Within LAK on r²SCAN geometries, an O atom (bonded to 1 In, 2 Ga and 1 Zn; 2.70 Å from the defect) at an O vacancy (charge 0; the missing O was bonded to 1 In, 1 Ga and 1 Zn; nearest metals Zn at 1.6 Å, Ga at 1.9 Å, In at 1.9 Å, Ga at 2.6 Å and Ga at 3.0 Å) in InGaZnO$_4$ with an amorphous structure (remark: such values missed their lab check; a learned potential made the glass) is found to have a ¹⁷O quadrupolar coupling constant C_Q of -3.58 MHz.